Computed values

Formula; Case; Theory; Remark; ¹⁷O QCC (C_Q) [MHz]
InGaZnO4 (amorphous, low density, 5.53 g/cm³); "O atom (bonded to 1 In, 1 Ga and 1 Zn; 3.73 Å from the defect) at an O vacancy holding one H (charge +1; as H on metal; the missing O was bonded to 3 In and 1 Ga; nearest metals Ga at 1.9 Å, In at 2.3 Å, In at 2.4 Å, In at 2.5 Å and In at 3.0 Å)"; LAK on r²SCAN geometries; "such values missed their lab check; a learned potential made the glass"; 5.12